crystal  symmetry  system  method  remark  result
MgCd3Hf4N8  C2, no. 5  -  WC  -  reciprocal of the direction-averaged inverse hole effective mass 1.453 m0
NaTaO3  Pm-3m, no. 221  using the NaUO3 cell parameters  TASK  doubtful  reciprocal of the direction-averaged inverse hole effective mass 1.870 m0
Cs2CdSnTeSe3  Cmm2  -  r2SCAN+D3(BJ)-ATM  -  reciprocal of the direction-averaged inverse hole effective mass 0.657 m0
CsNbCl6  F-43m  -  MS-B86bl  doubtful  reciprocal of the direction-averaged inverse hole effective mass 5.971 m0
LiLu2NbO6  P21/c, no. 14  using the LiLa2NbO6 cell parameters  PBEsol  doubtful  reciprocal of the direction-averaged inverse hole effective mass 3.228 m0
Sb2Ga2S5Se  C2  -  PBEsol  -  reciprocal of the direction-averaged inverse hole effective mass 0.677 m0; VRH shear modulus G 14.38 GPa; Young's modulus E in the Hill approximation 37.85 GPa; Poisson's ratio (Voigt–Reuss–Hill average) 0.316; longitudinal wave velocity of the polycrystalline aggregate 3.546 km/s
Y2SnTe4  Cm, no. 8  P = 2 GPa  r2SCAN  -  reciprocal of the direction-averaged inverse hole effective mass 0.676 m0
Sr3GeO  Pnma, no. 62  +1.5% (001) biaxial strain, out-of-plane dimension fixed  r2SCAN  -  reciprocal of the direction-averaged inverse hole effective mass 0.227 m0; E_strain 3.723 meV/atom; avg. in-plane stress (+ = tension) 1.592 GPa
C2H6Cl5SeTa  Cmc21, no. 36  [001], [100] shear strain component = +1.12%  rVV10  doubtful: the cell may not be fully relaxed  reciprocal of the direction-averaged inverse hole effective mass 3.519 m0; E_strain 0.003 meV/atom; shear component of the stress tensor 0.037 GPa
BaMg2P2O8  P-3  -1% biaxial strain in the (0001) plane  TASK  doubtful  reciprocal of the direction-averaged inverse hole effective mass 6.178 m0
C9Fe3O9Te2  P-1  at 1.5 GPa  HSE06  doubtful  reciprocal of the direction-averaged inverse hole effective mass 5.032 m0
Cu2HgZrS2Te2  C2, no. 5  ε = -2.25% along [001], all other strain components zero  PBEsol  -  reciprocal of the direction-averaged inverse hole effective mass 0.530 m0